Simulation summary

| compound | symmetry | case | functional | electron band mass [m_0] |
|---|---|---|---|---|
| trisodium orthovanadate | I-42m | - | DFT (r2SCAN) | 2.40 |
| Cs3LuBr6 | Fm-3m | at a pressure of 1 GPa | DFT (PBEsol) | 0.36 |
| YAl3O6 | C2/m | - | DFT (PBE) | 0.39 |
| Ca2ZrHfO6 | Fm-3m | on the lattice of Sr2ZrHfO6 | DFT (PBEsol) | 0.51 |